Computed values

r2SCAN+rVV10 predicts that the etch step (*Ge)2(*GeCl)GeCl + Cl2(g) → (*Ge)2GeCl2 + *GeCl2 (Cl2 breaking the Ge-Ge dimer bond) on Ge(100)-(2×1), with one Cl on each dimer atom (1.28 nm² cell) has a length of the new Ge-Cl bond in the product (shorter of two) of 2.22 Å and a length of the new Ge-Cl bond in the product (longer of two) of 2.22 Å.